First-principles data

Formula, Space group, System, Method, Remark, Workfunction [eV]
HfCu2, P6/mmm, "(11-20) surface, 6.3 Å film", r2SCAN+rVV10, -, 4.36
RhGa₄, "P-42₁c, No. 114", "(001) surface plane, film 9.7 angstroms in thickness", optB88-vdW, -, 4.46
IrNi₅, "P-62m, No. 189", "(10-10) surface plane, film 15.0 angstroms in thickness", r2SCAN meta-GGA, -, 4.45
Fe3Co2Ni, P4mm, "(110) surface, 6.9 Å film", HISS, doubtful, 3.87
LaOsGe₃, "I4mm, No. 107", "(100) surface plane, film 4.4 angstroms in thickness", DFT (PBEsol), -, 4.19
Ti₅Ru₆Sb, "Immm, No. 71", "(001) surface plane, film 19.6 angstroms in thickness", HSE06 hybrid DFT, -, 4.71
Co₃Pd, "I4/mmm, No. 139", "(100) surface plane, film 7.2 angstroms in thickness", DFT (PBEsol), -, 4.79
WV₂IrO₈, "Imm2, No. 44", "(100) surface plane, film 9.8 angstroms in thickness", HISS, doubtful: this k-mesh is coarse for a metal, 6.04